formula, symmetry, system, theory, remark, result
MnZn3Se4, "I-42m, no. 121", -, DFT (r2SCAN), without LO-TO splitting, maximum zone-center phonon frequency (no LO-TO splitting) 230 cm^-1
ReO2F3, "P2_1/c, no. 14", holes, HSE06 + spin-orbit coupling, "The holes are so heavy that they may hop rather than move in bands, which the calculation assumes", Seebeck coefficient α for a doping density of 1e+18/cm³ at 300 K 811 uV/K; Seebeck coefficient α for a doping density of 1e+19/cm³ at 300 K 612 uV/K; Seebeck coefficient α for a doping density of 1e+20/cm³ at 300 K 414 uV/K; Seebeck coefficient α for a doping density of 1e+21/cm³ at 300 K 218 uV/K
monoclinic AgO, -, -, HSE06 + spin-orbit coupling, -, intrinsic σ/τ at 600 K 0.0065 ×10¹⁸ per Ω m s; intrinsic σ/τ at 900 K 0.17 ×10¹⁸ per Ω m s
CeB4O8H2Cl, "Cc, no. 9", -, r2SCAN+U and HSE06, signs depend on the cell's orientation, piezoelectric matrix element d11 (strain-charge form) 0.7 pC/N; piezoelectric matrix element d12 (strain-charge form) -0.2 pC/N; piezoelectric matrix element d13 (strain-charge form) -1.6 pC/N; piezoelectric matrix element d15 (strain-charge form) 3.9 pC/N; piezoelectric matrix element d24 (strain-charge form) 0.2 pC/N; piezoelectric matrix element d26 (strain-charge form) 0.0 pC/N
ZrTeS2, "P2_1/m, no. 11", at 300 K, r2SCAN+rVV10, -, cutoff frequency for 50% of the phonon heat transport 49 cm^-1; cutoff frequency for 90% of the phonon heat transport 126 cm^-1
TlLiHPO3, "C2, no. 5", -, r2SCAN+rVV10 and r2SCAN, signs depend on the cell's orientation, piezo constant e14 0.14 C/m2; piezo constant e16 -0.10 C/m2; piezo constant e21 0.02 C/m2; piezo constant e22 -0.17 C/m2; piezo constant e23 -0.08 C/m2; piezo constant e25 0.04 C/m2
Ca2SnGe2, P4/mbm, -, PBEsol + spin-orbit coupling, -, ρ (I ∥ a) at 300 K 30 μΩ·cm; electrical resistivity along the c axis at 300 K 50 μΩ·cm
BeCdS2, "I-42d, no. 122", electrons, r2SCAN + spin-orbit coupling, -, maximum power factor divided by relaxation time at 900 K with a Seebeck coefficient magnitude of at least 100 μV/K 11 ×10¹⁰ W/(m K² s)